When Ga2TiO2 (space group P2/m) is calculated with DFT (r2SCAN) (remark: the magnetic order is undecided), the maximum magnetic moment on an individual atom is 0.19 μB, the net magnetization is 0.02 T, the absolute value of the spin polarization at E_F is 48 % and the energy change from FM to the most stable non-FM ordering is 0.0 meV per magnetic atom.